O1-NiO2 in P-3m1, No. 164 by r2SCAN+U -> cell volume per atom 10.3 A^3/atom
LiBiTe2 in R-3m by HSE06 hybrid DFT -> calculated smallest valence-to-conduction band separation at the same k-point 1.61 eV, calculated E_g^SOC 0.46 eV
MgMo2O7 in P2_1/c, No. 14 by r2SCAN+U -> calculated E_g 4.08 eV
KSrNb2O6 in P4/mmm, No. 123 by r2SCAN meta-GGA -> elongation of the equilibrium crystal habit 1.01, flatness of the crystal's equilibrium form 1, ⟨γ⟩_Wulff 1.22 J m-2, E_form (5 nm NP) -2.855 eV/atom, particle sphericity from the Wulff construction 0.92
Y7InV8O32 in I-4, No. 82, (100) surface by r2SCAN meta-GGA (remark: perhaps lowered by a distortion) -> surface energy σ 1.51 J m-2
CsUBr6 in R-3, No. 148 by HSE06 hybrid DFT -> calculated E_g 2.94 eV
MgAl10O16 in R3m, No. 160 by r2SCAN+rVV10 -> calculated density 3.66 g/cm³, energy relative to competing phases 36 meV/atom, cohesive energy (E_coh) 6.46 eV/atom
Cd3TeSe2 in Fdd2, No. 43 by r2SCAN+rVV10 -> formation energy from the elements -0.65 eV/atom
Ti3Te2 in I4/mmm by optB86b-vdW -> magnetic moment per atom 0.00 μB per atom
LiNi4Cu7 in P-1, No. 2 by r2SCAN meta-GGA -> calculated density 8.63 g/cm³, energy relative to competing phases 32 meV/atom, cohesive energy (E_coh) 3.93 eV/atom, DOS at the Fermi level 0.54 per eV per atom
La12Ag3InGe4S28 in P3, No. 143, (10-11) surface by r2SCAN meta-GGA (remark: perhaps lowered by a distortion) -> surface energy σ 0.62 J m-2
Ca4Ta6O19 in I23, No. 197 by HSE06 hybrid DFT -> magnetic moment per atom 0.00 μB per atom
BaCd2V2O8 in P-3 by r2SCAN+U -> formation energy from the elements -2.29 eV/atom
Ir2VTe2 in Pnma, No. 62 by r2SCAN+rVV10 -> calculated density 11.19 g/cm³, energy relative to competing phases 193 meV/atom, cohesive energy (E_coh) 5.32 eV/atom, DOS at the Fermi level 0.54 per eV per atom
LaVO4 in P21/c by r2SCAN meta-GGA -> formation energy from the elements -3.28 eV/atom
Sc6ReO12 in R-3 by HSE06 hybrid DFT -> calculated E_g 1.59 eV
HfSe2I2 in C2/m, No. 12 by HSE06 hybrid DFT -> formation energy from the elements -0.99 eV/atom
SiCCl3F3 in P2_1/c, No. 14 by HSE06 hybrid DFT -> magnetic moment per atom 0.00 μB per atom
Ca3Pd2Ga9 in Immm, No. 71, (123) surface by r2SCAN+rVV10 -> vacuum work function 3.94 eV
Ac2Al3Si in Pmm2, No. 25 by r2SCAN meta-GGA -> magnetic moment per atom 0.00 μB per atom
Cu2GeTeS2 in Cmc2_1, No. 36, (100) surface by r2SCAN meta-GGA -> surface energy σ 0.33 J m-2
Ag2MoO4 in Fd-3m, No. 227, (100) surface by r2SCAN+rVV10 -> χ (semilocal DFT) 3.83 eV, semilocal IP 6.18 eV
MgPdSn in F-43m, No. 216 by r2SCAN meta-GGA -> formation energy from the elements -0.55 eV/atom
CaAl5 in P6/mmm, (21-30) surface by r2SCAN+rVV10 -> vacuum work function 3.83 eV
triclinic La2W2O9 by r2SCAN meta-GGA -> self-trapped electron level depth 1.48 eV, stabilization energy due to electron self-trapping 0.61 eV
defect chalcopyrite HgGa2S4 by r2SCAN meta-GGA -> rigidity modulus 23 GPa, elastic modulus 59 GPa
Pd13B2 in P-1, (-132) surface by r2SCAN meta-GGA -> vacuum work function 4.73 eV
KAu2Bi2 in I4/mmm, no spin by r2SCAN meta-GGA -> calculated density 9.55 g/cm³, cohesive energy (E_coh) 2.63 eV/atom, DOS at the Fermi level 0.355 per eV per atom
Na2Ni(CN)4·3H2O in P-1 by r2SCAN meta-GGA -> magnetic moment per atom 0.00 μB per atom
InAlO3 in P63/mmc, gap: HSE06, wavelength: 589, thickness: 500 by r2SCAN with independent particles and HSE06's gap, at long wavelengths -> zero-frequency IPA refractive index n(0) 1.85, independent-particle birefringence Δn in the long-wavelength limit 0.044
CaLa2Bi2 in P4/mbm, No. 127 by r2SCAN, harmonic -> lowest zone-centre optical mode frequency calculated with r2SCAN (negative if imaginary) 55 cm^-1, largest vibrational wavenumber at the Brillouin-zone centre (r2SCAN, LO shift omitted) 163 cm^-1, lowest cell-doubling phonon frequency (r2SCAN, negative if imaginary) 38 cm^-1, largest-magnitude imaginary frequency in the r2SCAN phonon spectrum (shown as negative, 0 if none) 0 cm^-1, highest phonon frequency calculated with r2SCAN 175 cm^-1, mean vibrational frequency from the r²SCAN functional 96 cm^-1
Sr4IrZn3 in Pm by r2SCAN meta-GGA -> formation energy from the elements -0.27 eV/atom